When Nd3TiSb5 in P63/mcm is calculated with r²SCAN+rVV10, the ε2^inter(3 eV) is 16 and the ε2^inter(5 eV) is 11.
We ran r2SCAN on TaNb2Pd in P4mm and found that its ε2^inter(0.5 eV) is 83, its ε2^inter(0.75 eV) is 51, its ε2^inter(1 eV) is 54, its ε2^inter(1.25 eV) is 40, its ε2^inter(1.5 eV) is 35 and its ε2^inter(2 eV) is 31.
We ran r2SCAN on La3Y2Ag3 in Immm and found that its ε2^inter(3 eV) is 8.0 and its ε2^inter(5 eV) is 5.1.
We ran r²SCAN+rVV10 on Bi2Ta3Se6 in P63/mcm and found that its ε2^inter(0.5 eV) is 7.2, its ε2^inter(0.75 eV) is 6.8, its ε2^inter(1 eV) is 12, its ε2^inter(1.25 eV) is 10, its ε2^inter(1.5 eV) is 13 and its ε2^inter(2 eV) is 9.8.
When Y2MgP in R-3m is calculated with r²SCAN+rVV10, the ε2^inter(0.5 eV) is 41, the ε2^inter(0.75 eV) is 38, the ε2^inter(1 eV) is 36, the ε2^inter(1.25 eV) is 13, the ε2^inter(1.5 eV) is 6.2 and the ε2^inter(2 eV) is 8.4.
When Ti4Ta2Nb2W in P-1 is calculated with r2SCAN, the ε2^inter(0.5 eV) is 124, the ε2^inter(0.75 eV) is 79, the ε2^inter(1 eV) is 52, the ε2^inter(1.25 eV) is 33, the ε2^inter(1.5 eV) is 22 and the ε2^inter(2 eV) is 14.
When La4IrPtAu2 in P2/m is calculated with r2SCAN, the ε2^inter(0.5 eV) is 36, the ε2^inter(0.75 eV) is 19, the ε2^inter(1 eV) is 25, the ε2^inter(1.25 eV) is 31, the ε2^inter(1.5 eV) is 35 and the ε2^inter(2 eV) is 13.
When CrMnCo2 in I4/mmm is calculated with r2SCAN, the ε2^inter(3 eV) is 20 and the ε2^inter(5 eV) is 7.2.
We ran r2SCAN on HoCo3B2 in P6/mmm and found that its ε2^inter(3 eV) is 12 and its ε2^inter(5 eV) is 8.4.
We ran r2SCAN on CaPdZnGa in R3m and found that its ε2^inter(0.5 eV) is 55, its ε2^inter(0.75 eV) is 31, its ε2^inter(1 eV) is 25, its ε2^inter(1.25 eV) is 15, its ε2^inter(1.5 eV) is 11 and its ε2^inter(2 eV) is 7.2.
When RhZn6 in Fm-3m is calculated with r2SCAN, the ε2^inter(3 eV) is 18 and the ε2^inter(5 eV) is 6.4.
When Co2Zn in I4/mmm is calculated with r2SCAN, the ε2^inter(0.5 eV) is 49, the ε2^inter(0.75 eV) is 28, the ε2^inter(1 eV) is 19, the ε2^inter(1.25 eV) is 20, the ε2^inter(1.5 eV) is 24 and the ε2^inter(2 eV) is 23.
When Pd3Zn2Al in Cmmm is calculated with r2SCAN, the ε2^inter(0.5 eV) is 53, the ε2^inter(0.75 eV) is 16, the ε2^inter(1 eV) is 7.4, the ε2^inter(1.25 eV) is 4.5, the ε2^inter(1.5 eV) is 3.2 and the ε2^inter(2 eV) is 4.0.
When Sc2VGaC in P4/mmm is calculated with r2SCAN, the ε2^inter(0.5 eV) is 12, the ε2^inter(0.75 eV) is 14, the ε2^inter(1 eV) is 17, the ε2^inter(1.25 eV) is 23, the ε2^inter(1.5 eV) is 23 and the ε2^inter(2 eV) is 19.
When Sc2MgN in Cmcm is calculated with r2SCAN, the ε2^inter(3 eV) is 6.6 and the ε2^inter(5 eV) is 8.1.
When Nb2Ru5AlSi2 in P4/mbm is calculated with r2SCAN, the ε2^inter(0.5 eV) is 13, the ε2^inter(0.75 eV) is 24, the ε2^inter(1 eV) is 30, the ε2^inter(1.25 eV) is 28, the ε2^inter(1.5 eV) is 33 and the ε2^inter(2 eV) is 24.